Calculated properties

When a neutral Pd vacancy in MoPd12 in Im-3 (26-atom cell) is calculated with BEEF-vdW, the density of states within about 0.4 eV of the Fermi level is 1.187 states/eV per atom.
When a beryllium-on-cobalt substitution in L12 TaCo3 (Be doping level: 4.17%) is calculated with PBEsol, the density of states within about 0.4 eV of the Fermi level is 1.018 states/eV per atom.
When tetragonal Ag9Al2Sn in P4/mmm is calculated with HSE06, the density of states within about 0.4 eV of the Fermi level is 0.253 states/eV per atom.
We ran HSE06 on WPd9Zn2 in P4/mmm and found that its density of states within about 0.4 eV of the Fermi level is 0.405 states/eV per atom, its shear modulus (Hill average) is 69.48 GPa, its Young's modulus (Hill average) is 183.7 GPa, its elastic constant C11 is 241.2 GPa, its elastic constant C12 is 142.1 GPa and its elastic constant C13 is 142.0 GPa.
When a barium-on-rubidium substitution in tetragonal Rb2NaHgF6 in I4/m (substitution level 1/6) is calculated with vdW-DF3-opt1, the density of states within about 0.4 eV of the Fermi level is 0.463 states/eV per atom.
When a copper-on-titanium substitution in C15 TiCo2 (substitution level 1/8) is calculated with BEEF-vdW, the density of states within about 0.4 eV of the Fermi level is 1.480 states/eV per atom.
When rhombohedral ScZr3Ru4 in R-3m is calculated with optB88-vdW, the density of states within about 0.4 eV of the Fermi level is 0.327 states/eV per atom.
We ran PBEsol on a germanium-on-carbon substitution in rock-salt TiC (substitution level 1/27) and found that its density of states within about 0.4 eV of the Fermi level is 0.179 states/eV per atom.